Computed values

With PBE0-D3(BJ)//ωB97X-D3(BJ), we obtain for ion-pair production in the gas phase (e + Se(SH)₂ → Se(SH)⁺ + SH⁻ + e) (remark: not checked against measurements; a ground state's spin is unsure) a thermochemical threshold at 0 K of 9.05 eV.